Simulation summary

r2SCAN+rVV10 with HSE06 band edges run on fcc Au(111)/orthorhombic SrCaSn(001) interface (remark: this method failed a lab check: a barrier's change between two metals on one substrate) finished: electron barrier = 0.61 eV, hole barrier = 0.01 eV
r2SCAN with HSE06 band edges run on diamond(110)/Ga interface (remark: this method failed its lab check) finished: electron barrier = 4.19 eV, hole barrier = 1.11 eV
r2SCAN+rVV10 with HSE06 band edges run on fcc Rh(111)/tetragonal InGaP₂(100) [zincblende (110)] interface (remark: this method failed a lab check: a barrier's change between two metals on one substrate) finished: electron barrier = 0.42 eV, hole barrier = 1.36 eV
r2SCAN with HSE06 band edges run on 3C-SiC(001)/Ti interface (remark: this method failed its lab check) finished: electron barrier = 0.19 eV, hole barrier = 2.03 eV [experiment: Ti on SiC (3C): Schottky barrier for electrons = 0.4 eV ((100) face, grown on 3C-SiC, I-V); Ti on SiC (4H): Schottky barrier for holes = 2.07 eV ((0001) face, p-type, C-V)]
r2SCAN+rVV10 with HSE06 band edges run on Cmcm TaB(010) on I-42d AgGaSe2(110) (remark: this method failed a lab check: a barrier's change between two metals on one substrate) finished: electron barrier = 0.37 eV, hole barrier = 1.02 eV
r2SCAN+rVV10 with HSE06 band edges run on cubic CoSi₂(110)/perovskite YCrO₃(100) interface (remark: this method failed a lab check: a barrier's change between two metals on one substrate) finished: electron barrier = 1.48 eV, hole barrier = 2.96 eV
r2SCAN+rVV10 with HSE06 band edges run on 1L Sb₂Te₃ supported on PdBi₂ (remark: this method failed a lab check: a barrier's change between two contacts, against spectra) finished: electron barrier = -0.23 eV, hole barrier = 0.964 eV
r2SCAN with hybrid band edges run on GaN/a-Hf₀.₈Si₀.₂O₁.₇₁N₀.₁₉ interface (remark: a learned potential made the glass; this method failed a lab check: barrier for electrons) finished: electron barrier = 1.948 eV
r2SCAN+rVV10 with HSE06 band edges run on Fd-3m TiW(100) [bcc (100)] on Pnnm OsAs2(101) (remark: this method failed a lab check: a barrier's change between two metals on one substrate) finished: electron barrier = 0.55 eV, hole barrier = 0.70 eV
r2SCAN+rVV10 with HSE06 band edges run on C2/m TaSb2(001) on P21/c GeS2(001) (remark: this method failed a lab check: a barrier's change between two metals on one substrate) finished: electron barrier = 1.60 eV, hole barrier = 1.86 eV
r2SCAN with HSE06 band edges run on Tl on 6H-SiC(000-1) (remark: this method failed its lab check) finished: electron barrier = 1.90 eV, hole barrier = 1.01 eV
r2SCAN with HSE06 band edges run on c-BN(110)/HfMo₂ interface (remark: this method failed its lab check) finished: electron barrier = 3.00 eV, hole barrier = 2.78 eV
r2SCAN+rVV10 with HSE06 band edges run on α2-Ti₃Al(0001)/tetragonal BaCu₂O₂(100) interface (remark: this method failed a lab check: a barrier's change between two metals on one substrate) finished: electron barrier = 0.30 eV, hole barrier = 2.28 eV
r2SCAN+rVV10 with HSE06 band edges run on 1L GaSe supported on Ir(111) (remark: this method failed a lab check: a barrier's change between two contacts, against spectra) finished: electron barrier = 0.985 eV, hole barrier = 2.003 eV
r2SCAN+rVV10 with HSE06 band edges run on α-V₃S(110)/perovskite KMgH₃(110) interface (remark: this method failed a lab check: a barrier's change between two metals on one substrate) finished: electron barrier = 0.51 eV, hole barrier = 3.11 eV
r2SCAN with HSE06 band edges run on HfNi2Si2 on Si(001) (remark: this method failed its lab check) finished: electron barrier = 0.53 eV, hole barrier = 0.59 eV